Compound	System	Method	Remark	Energy to replace one silicon atom with magnesium using the elemental solids as reservoirs [eV]
Mg in place of one Si atom 5.4 Å below the Si-terminated C49-TiSi2(021) surface	axes a < c < b	RPBE on rescaled rev-vdW-DF2 geometries	the same calculation in rev-vdW-DF2 missed its lab check on pure metals; the real surface would probably be partly covered by its own adatoms	1.27